Computed values

SnIrY2 [P21/m, monoclinic] by r2SCAN -> interband ε2 at 3 eV 12, interband ε2 at 5 eV 8.7
NbVB [I4/mmm] by r2SCAN -> interband ε2 at 0.5 eV 57, interband ε2 at 0.75 eV 39, interband ε2 at 1 eV 32, interband ε2 at 1.25 eV 34, interband ε2 at 1.5 eV 31, interband ε2 at 2 eV 24